Computed values

## iridium palladium silicide Ir2PdSi2 (#127)
r2SCAN results
D_calc: 13.23 g/cm3
mean NN distance: 2.499 Å
lattice constant a: 7.029 Å
lattice parameter c: 2.780 Å
average Ir-site bond length (13 nearest neighbors): 2.731 Å

## Co2PtPd (Pmmm)
WC results
density of states N(E) averaged over approximately EF ± 0.2 eV: 1.144 states/eV per atom
mean Fermi velocity ⟨vF⟩: 3.138 10⁵ m/s
spin polarisation of the electronic states near the Fermi level: -68.12 %
highest spin moment of any atom: 1.871 Bohr magnetons

## C3I3As3 (R-3c), at 3 GPa
HSE06+D3 results
calculated minimum direct band gap: 1.624 eV
directionally averaged hole effective mass (harmonic mean): 1.045 m₀

## TiGeSi2O8 (Pm)
LDA results
calculated minimum direct band gap: 1.276 eV

## potassium rubidium silver oxide KRb2Ag3O6 (#10)
PBEsol results
mean atomic volume: 16.6 Å3/atom

## Zr2FeIr2CoGa2 (#115)
PBEsol+SOC results
density of states N(E) averaged over approximately EF ± 0.2 eV: 0.342 states/eV per atom
highest spin moment of any atom: 0.970 Bohr magnetons
maximum on-site orbital magnetic moment (absolute value): 0.020 Bohr magnetons

## HfIrNi (Cmcm)
HSE06 results
lowest zone-center optical phonon frequency (negative if imaginary): 85.41 cm-1

## HfMnCoSn (F-43m), on the lattice of TiMnCoSn
BEEF-vdW results
compression modulus: 239 GPa

## Cd3AsCl3 (#6)
r2SCAN results
vt (polycrystal): 1.256 km s⁻¹
Debye temperature (elastic): 132.6 K

## gadolinium cobalt lead silicide GdCoPbSi2 (#39), pressurized to 5 GPa
PBEsol results
mean atomic volume: 17.7 Å3/atom

## Ca2Au5Al2 intermetallic (#123)
LDA results
remark: without LO-TO splitting
highest optical phonon frequency at Γ: 375 cm-1

## VPtS3Se (#156), spin-paired calculation
rev-vdW-DF2 results
density of states N(E) averaged over approximately EF ± 0.4 eV: 0.490 states/eV per atom
energy relative to the solution obtained from ferromagnetic initial spins: 73.95 meV per V atom

## ZrTi2PdNi3P4 (#6), (001) biaxial strain, ε = +1.5%
r2SCAN results
mean atomic volume: 14.4 Å3/atom

## SrMg5 intermetallic (#191)
PBEsol results
compression modulus: 30 GPa

## K3BiAs6Se12 (#147), +1% [1-100] uniaxial strain
PBEsol results
calculated bandgap: 1.33 eV

## B2 RhAl (Pm-3m)
TASK results
density of states N(E) averaged over approximately EF ± 0.2 eV: 0.254 states/eV per atom
mean Fermi velocity ⟨vF⟩: 6.276 10⁵ m/s

## Ag4Cd5Al intermetallic (#123)
PBEsol results
mean atomic volume: 18.4 Å3/atom

## NiAgGa4 intermetallic (#123), -3% [001] uniaxial strain
MS2 results
density of states N(E) averaged over approximately EF ± 0.2 eV: 0.331 states/eV per atom

## C4H2N10O7 (#7), pressurized to 3 GPa
DD-PBE0 results
calculated minimum direct band gap: 4.218 eV

## wurtzite indium nitride (#186), +3% shear, axes [11-20] and [1-100]
MACE-MPA-0 (machine-learned potential) results
strain energy Es: 2.305 meV atom⁻¹
σ_shear: 1.521 GPa

## scandium iron tin germanide Sc2FeSn4Ge2 (#139)
MACE-MPA-0 (machine-learned potential) results
ΔHf: -0.15 eV/atom

## C4H10N12O8 (#15), pressurized to 1.5 GPa
GW (G₀W₀@r2SCAN) results
calculated minimum direct band gap: 6.190 eV

## La2STeH2 (#164)
evGW0@r2SCAN results
calculated bandgap: 3.26 eV

## vanadium tantalum niobium nitride VTaNbN3 (#156), pressurized to 12 GPa
PBEsol results
density of states N(E) averaged over approximately EF ± 0.2 eV: 0.565 states/eV per atom

## molybdenum diselenide (#187), pressurized to 1 GPa
HSE06+BSE results
median optical transition energy: 3.716 eV

## NbZrSTe3 (#156)
LDA results
calculated bandgap: 0.00 eV

## Ga2STe2 (#44), (100) biaxial strain, ε = +1.5%
PBEsol results
electron effective mass: 0.31 m₀

## Mn5Pt (Cmmm), +2.25% shear strain between [001] and [100]
PBEsol results
remark: doubtful: the result may have an error that comes from the set-up or the analysis
highest spin moment of any atom: 2.520 Bohr magnetons

## KCdFBrCl (Pm), Pm order with 43% unlike pairs
PET-MAD-S 1.6 (machine-learned potential) results
mean atomic volume: 26.7 Å3/atom

## barium lead aluminum sulfide BaPbAl4S8 (#89)
HSE06 results
lattice constant a: 7.611 Å
lattice parameter c: 5.909 Å
D_calc: 3.439 g/cm3
mean NN distance: 2.390 Å
minimum distance from Al to its nearest neighbors: 2.249 Å
largest Al–ligand distance in the first coordination shell: 2.269 Å

## In7Zn5 (Pmm2)
r2SCAN results
ΔHf: 0.11 eV/atom

## Hf3Ru2Ni (I4/mmm), I4/mmm order with 56% unlike pairs
r2SCAN results
calculated bandgap: 0.00 eV